Formula  Space group  System  Functional  Volume [Å³ per atom]
rhombohedral technetium hexafluoride (TcF₆)  R-3, No. 148  at 2 GPa  LDA  11.2